DFT results

Q: What does DFT-HSE06 give for an interstitial Mo atom (Mo_{i}) in ferroelectric LiTaO3 (R3c) (remark: a lower state may be missing; a further charge may be stable; the guest may have taken a host atom's site; this method missed its lab check)?
A: The highest stable charge state is 6 e.

Task: estimate the DFT-HSE06 result for the C-Zn pair (C_{Si}–Zn_{Si}) in diamond cubic Si (charge 0, spin 1, about C3v symmetry, nucleus: Si with 3 Si at 2.35 Å and 1 Zn at 2.55 Å, with the most spin, mean of 3 alike) (remark: the isotropic part lacks core polarization).
Answer: isotropic hyperfine constant a(²⁹Si) -59.1 MHz and silicon-29 dipolar hyperfine coupling constant (A∥ − A_iso)/2 -16.9 MHz

Q: What does HSE06 (partly with r2SCAN force constants) + T-matrix and Boltzmann transport give for K on Mg's site in MgO (Fm-3m) (charge -1, no free-carrier scattering, 1e20 defects/cm³) (remark: the same calculation in r2SCAN missed its lab check on dopants that give free carriers)?
A: The lattice thermal conductivity κL at 300 K in the mass-only approximation for defect scattering is 51.6 W m⁻¹ K⁻¹.

Q: What does ωB97M-V//ωB97X-D3(BJ) give for the gas-phase dissociation GaCl2(OSiMe3) → GaCl2 + OSiMe3 (remark: not checked against measurements)?
A: The bond dissociation energy (BDE) at 0 K is 4.40 eV.